Within r2SCAN, Sr4Ag3Cd (space group Pmm2) is found to have a G of 13 GPa and a Young's modulus E of 34 GPa.
Within r2SCAN, ScHf4C3N2 (space group R-3m) is found to have a G of 194 GPa and a Young's modulus E of 461 GPa.